Within r2SCAN+rVV10, the reaction MoF6 → MoF5* + F* on bare Ru(10-10) (0.92 nm² cell) (remark: r2SCAN+rVV10's magnetism here may be an artefact) is found to have a Mo-F distance at the transition state (a bond that the reaction breaks) of 2.98 Å, a lower bound on the transition state's imaginary frequency of 63 cm-1 and a zero-point correction to the transition-state energy (relative to the separated reactants) of -0.02 eV.